Calculated properties

Within TASK on r2SCAN geometries, heavily doped GaSb (F-43m) with 3.12% substitution of Ga by Be ([Be] = 5.5×10²⁰ cm⁻³) (periodic array of neutral dopants, at the undoped r2SCAN+rVV10 lattice, no spin-orbit coupling) (remark: the same calculation in HSE06 missed its lab check) is found to have a calculated shift in band-gap energy when the undoped host is given as many holes, balanced by a uniform negative background charge of 0.001 eV, a blue shift of the absorption edge of the undoped host at the same hole concentration in jellium of 0.505 eV, a m*_opt (undoped host + jellium, same hole concentration) of 0.307 mₑ and an unscreened plasma energy Ep of the host crystal with the same hole density compensated by jellium instead of dopant ions of 1.57 eV.